{"formula": "interstitial oxygen close to the interface between Al₂SiO₅ and GaN(0001)", "case": "at 4.6 Å from interface 2 into amorphous Al₂SiO₅ (GaN (000-1), N face, against Al₂SiO₅), q = 0: bonded to 2 Al + 1 O, q = -2: bonded to 2 Al", "xc": "r²SCAN", "remark": "one site in one model; includes a wider rearrangement of the stack; the defect moves or rebonds away from this site; its depth differs with its charge; the same calculation in HSE06 missed its lab check", "effective electron correlation energy, U_eff, of the defect in charge state -1 [eV]": -0.26}
{"formula": "amorphous ternary oxide containing gallium and zinc in a mole ratio of 1 to 5", "case": "O atom (bonded to 4 Zn; 2.75 Å from the defect) at interstitial H (charge -1; as H on metal; nearest metals Zn at 1.6 Å, Zn at 1.7 Å, Ga at 3.3 Å, Zn at 3.4 Å and Zn at 3.5 Å)", "xc": "r²SCAN", "remark": "not checked against measurements; a learned potential made the glass; usually not the lowest form at this charge; includes a lasting rearrangement of the glass; without the cell's charged background, about 0.2 eV higher per unit of positive charge; with the core hole its sign may differ", "O 1s binding energy shift without final-state effects, relative to the O average in the defect-free film [eV]": 0.17, "O 1s binding energy shift in the initial-state approximation, relative to the same atom without the defect [eV]": 0.14}
{"formula": "decomposition of surface-bound SiHF₂ to surface-bound SiF₂ and hydrogen adatom on Ir(100)", "xc": "rev-vdW-DF2", "remark": "the saddle is mainly another motion than the bond's breaking", "stretched Si-H bond length in the TS geometry (bond breaking) [Å]": 1.50, "transition-state imaginary-mode wavenumber with immobile slab atoms, sign dropped [cm^-1]": 27, "net atomic Bader charges summed over the adsorbate in the transition state [e]": 0.40, "ZPE(TS) − ZPE(reactant state) [eV]": -0.01}
{"formula": "Bi at an Zr site in a-Ru₅₀Zr₅₀", "case": "mean value over the sites sampled", "xc": "PBEsol on r2SCAN geometries", "remark": "not checked against measurements; a learned potential made the glass; only 1 site gave a value", "substitution energy relative to bulk Bi and bulk Zr [eV]": 1.33}
{"formula": "Os2Al3", "sg": "I4/mmm", "case": "free-standing 1.76 nm thick (110) film, 8 atomic layers", "xc": "r²SCAN", "optimized spacing between layers 1 and 2, counted from the top surface [Å]": 2.204, "optimized spacing between layers 2 and 3, counted from the top surface [Å]": 2.187, "optimized spacing between layers 3 and 4, counted from the top surface [Å]": 2.198}
{"formula": "tungsten monocarbide", "sg": "P-6m2, No. 187", "case": "suspended (0001)-oriented film, 1.28 nm in thickness,, conduction along [11-20] at 300 K, ordered array of 6.8 nitrogen adatoms per nm² on the upper face of 9 atomic layers ending in tungsten on both sides", "xc": "PBEsol + non-self-consistent spin-orbit coupling on rescaled r2SCAN geometries", "remark": "not checked against measurements", "ballistic conductance per unit width G/W [G₀/nm]": 7.66, "Sharvin conductance per unit cross section GSh/A [×10¹⁵ S/m²]": 0.466, "ballistic conductance per area normalized to the bulk value": 1.56, "conductivity normalised by its bulk value at the same constant τ": 1.35, "ballistic conductance ratio G/G_clean (same crystallographic direction)": 1.09}
{"formula": "cubic boron monoarsenide", "case": "complex of the hydrogen interstitial and an arsenic-on-boron antisite, charge +1, C3v symmetry, local vibrational mode: the highest of 2, mainly a stretch of As-H", "xc": "r²SCAN", "remark": "the cell may be too small", "kinetic energy distribution (KED) fraction for the H atom in the defect": 0.99, "vibration angle of the defect's H atom from a ⟨111⟩ direction [°]": 0}
{"formula": "a-Si₂N₂O carrying 1.7 NH₂, 3.4 OH and 3.4 NH groups per square nanometre", "case": "F atom (bonded to W; one of 6 alike) of intact adsorbed WF6, surface coverage 0.85 nm⁻²", "xc": "PBEsol ΔSCF on r2SCAN+rVV10 geometries", "remark": "its lab check passed, but had no case like this; one small patch, and a learned potential made the glass; the surface is metastable, as it has a lower form; a bond of the surface opens; less sure, as electrons probably drifted into a level that the hole pulls down", "F 1s BE (vs. E_vac of the adsorbate-free surface, one-point calibration to experiment) [eV]": 689.51}